Simulation summary

## AgAl3As2Te2 in P-4m2, at a temperature of 300 K
r2SCAN+rVV10 results
κ_lat: 2.8 W/m-K
lattice thermal conductivity κ_pure of isotopically pure material: 2.8 W/m-K
lattice thermal conductivity κ_L for 100 nm grains: 2.1 W/m-K
phonon thermal diffusivity: 2.0 mm²/s
constant-volume heat capacity: 1.44 MJ/(m³ K)
mode-heat-capacity-weighted average anharmonic linewidth as a percentage of frequency: 2.0